Simulation summary

InMnNi4 in P4/mmm, tetragonal
functional: r2SCAN meta-GGA
volume: 12.4 A^3/atom

CaSi2CN2 in P21
functional: r2SCAN meta-GGA
volume: 11.5 A^3/atom

GaMn4Zn3 in P4/mmm, tetragonal
functional: r2SCAN meta-GGA
volume: 14.1 A^3/atom

Cl6SeTl2 in Fm-3m, cubic
functional: r²SCAN+rVV10
volume: 26.0 A^3/atom